Computed values

Formula, Space group, System, Theory, Remark, VBM depth below vacuum [eV]
(10-10)-oriented rhombohedral BaCP2 surface, R-3m, 4.5 Å thick layer, DFT-PBE, -, 4.1
Mo3S4Se2, -, nanosheet, HSE06@PBE, doubtful, 6.1
(11-20)-oriented rhombohedral Cs2FI surface, R-3m, 4.8 Å thick layer, HSE06@PBE, -, 5.8
(11-20)-oriented trigonal cadmium tin phosphide surface, P3m1, 4.2 Å thick layer, DFT-PBEsol, -, 5.6
(11-20)-oriented rhombohedral caesium oxide surface, R-3m, 6.4 Å thick layer, HSE06@PBE, -, 3.3
(001)-oriented perovskite magnesium metagermanate surface, Pnma, 7.4 Å thick layer, HSE06@PBE, -, 8.0
BiSbSeTe2, -, "neutral Sb-on-Bi antisite in a sheet, 35 atoms per supercell", SCAN, -, 5.3
(100)-oriented tetragonal ordered Cd0.2Zn0.8Te surface, I-4m2, 6.6 Å thick layer, DFT-PBE, -, 5.2
Be3ZnSi4C4S4, -, sheet, DFT-PBE, doubtful, 4.5
(100)-oriented tetragonal CuBiOTe surface, P4/nmm, 4.0 Å thick layer, DFT-r2SCAN, -, 3.7
zinc selenide, -, "(110) thin film, thickness ~10 Å, O replacing the outermost Se atoms", PBE+D3, -, 5.0
(110)-oriented tetragonal beryllium zinc oxide BeZnO2 surface, I-42d, 9.0 Å thick layer, HSE06@PBE, -, 7.8